Calculated properties

Crystal & Case & Method & Remark & Mo 3d5/2 core-level binding energy relative to E$_{F}$ (calibrated against one experimental peak) [eV] & Mo 3d5/2 chemical shift referenced to the substrate's own Mo 3d5/2 line [eV] & Initial-state term of ΔE$_{B}$(Mo 3d5/2) relative to the substrate line [eV] & Mo 3d5/2 core-level shift from the substrate line (final-state part only) [eV] \\
\hline
pristine molybdenum (110) substrate & surface Mo atom (bonded to 10 Mo, and to 2 C of the adsorbate; 0.1 Å below the adsorbate-free surface's top heavy atom) beside intact adsorbed Cr(CO)6, surface coverage 0.89 nm⁻² & r2SCAN ΔSCF on r2SCAN+rVV10 geometries & its lab check passed, but had no case like this & 227.46 & -0.43 & -0.41 & -0.02 \\